First-principles data

Task: estimate the LDA result for the (100) surface of MgC2 (magnesium acetylide) in P42/mnm, no. 136 (15.7 Å thick).
Answer: ionization energy 6.26 eV

Task: estimate the TM result for the (100) surface of potassium lithium sulfide (KLiS) in P4/nmm, no. 129 (17.1 Å thick) (remark: doubtful: it includes the strain energy of another functional's geometry).
Answer: surface energy 0.52 J/m²